Calculated properties

With GGA-PBEsol, we obtain for monoclinic KGeF<sub>2</sub>Cl (P2<sub>1</sub>/m) an incompressibility of 12 GPa. With BLYP, we obtain for a neutral interstitial lithium atom in rhombohedral CrIn<sub>2</sub>ScS<sub>6</sub> (R3) (40-atom simulation cell, with respect to the elemental phases) (remark: doubtful: it includes the strain energy of another functional's geometry) a ΔE<sub>f</sub> of -0.98 eV. Calculations on orthorhombic Au<sub>2</sub>KRbS<sub>2</sub> (Amm2) with GGA-PBEsol yield an incompressibility of 15 GPa. Calculations on rhombohedral Cu<sub>3</sub>Ag<sub>5</sub> (R3m) with PET-OMat-S (machine-learned potential) yield a G<sub>H</sub> of 27.22 GPa, an E<sub>VRH</sub> of 74.95 GPa, an elastic modulus C<sub>11</sub> of 148.8 GPa, an elastic modulus C<sub>12</sub> of 85.52 GPa, an elastic modulus C<sub>13</sub> of 72.15 GPa and an elastic modulus C<sub>33</sub> of 155.4 GPa. With r2SCAN+SOC, we obtain for a neutral nitrogen-site vacancy in rhombohedral PdTi<sub>2</sub>N (R-3m) (28-atom simulation cell, with respect to the elemental phases) (remark: doubtful: it includes the strain energy of another functional's geometry) a ΔE<sub>f</sub> of 4.54 eV. Calculations on monoclinic Sb<sub>6</sub>Se<sub>2</sub>Te<sub>7</sub> (Cm) with SevenNet-0+D3(BJ) (machine-learned potential) yield a G<sub>H</sub> of 12.07 GPa, an E<sub>VRH</sub> of 33.14 GPa and a VRH Poisson's ratio of 0.373. With HSE, we obtain for the (110) face of full-Heusler GaNi<sub>2</sub>Zr (6.4 Å thick) a work function of 3.77 eV. Calculations on a neutral native phosphorus interstitial in orthorhombic Na<sub>2</sub>KP (Pmmn) (32-site supercell) with r2SCAN+rVV10 yield a total spin moment per cell of 1 μ_B and a largest atomic spin magnetic moment of 0.202 μ_B. Calculations on orthorhombic WTa<sub>7</sub> (Cmmm) with EAM (force field) yield a V/N of 17.7 Å3/atom. Calculations on a neutral Se vacancy in IrGeSe (P-1) (36-atom cell) with HSE yield a theoretical largest energy gap near the Fermi level of 0.492 eV and a theoretical energy gap between occupied and unoccupied states of 0.492 eV. Calculations on a neutral tellurium-site vacancy (site 1 of 6) in trigonal Bi<sub>2</sub>Sb<sub>4</sub>Se<sub>3</sub>Te<sub>6</sub> (P3m1) (45-atom simulation cell, with respect to the elemental phases) with r2SCAN+rVV10 yield a ΔE<sub>f</sub> of 1.69 eV. Calculations on an iron-for-chromium substitution in orthorhombic AlCr<sub>2</sub>VB<sub>4</sub> (Pmmm) (substituted fraction x = 1/8) with GGA-PBEsol yield a D(E) averaged from about 0.4 eV below to about 0.4 eV above E<sub>F</sub> of 0.407 states/eV per atom. With HSEsol, we obtain for a zirconium-for-tantalum substitution in orthorhombic Ru<sub>5</sub>Nb<sub>2</sub>Ta (Pbam) (substituted fraction x = 1/4) a D(E) averaged from about 0.4 eV below to about 0.4 eV above E<sub>F</sub> of 0.351 states/eV per atom. With r²SCAN, we obtain for monoclinic Pb<sub>2</sub>AgYS<sub>4</sub> (P2/m) an average nearest-neighbor distance around Pb (CN = 6) of 2.973 Å. Calculations on monoclinic Ag<sub>8</sub>SbAsP (C2) with r²SCAN yield a formation energy per atom of 0.12 eV per atom. With HSE, we obtain for a neutral potassium-site vacancy (next to 3 As, 3 K and 3 Rb) in trigonal ordered Rb<sub>0.5</sub>K<sub>2.5</sub>As (P3m1) (24-atom simulation cell, with respect to the elemental phases) (remark: doubtful: it includes the strain energy of another functional's geometry) a ΔE<sub>f</sub> of 1.23 eV.